* amorphous HfO₂ film surface with an areal OH density of 6.7/nm², tris(cyclopentadienyl)lanthanum adsorbed on a full inhibitor layer of butanethiol (bound by BuSH + OH* → C4H9S* + H2O; 3.3 per nm²), less one molecule per cell,, 1.19 nm² periodic slab model: transition-state theory on r2SCAN+rVV10 (remark: not checked against measurements; one patch of a glass that a learned potential made; with estimated vibrations) Arrhenius activation energy of molecular desorption (250 °C) 1.46 eV, log10 of the prefactor of molecular desorption in s⁻¹ (250 °C) 19.2, log10 of the rate constant of molecular desorption in s⁻¹ (150 °C) 1.8, log10 of the rate constant of molecular desorption in s⁻¹ (250 °C) 5.2, log10 of the rate constant of molecular desorption in s⁻¹ (350 °C) 7.4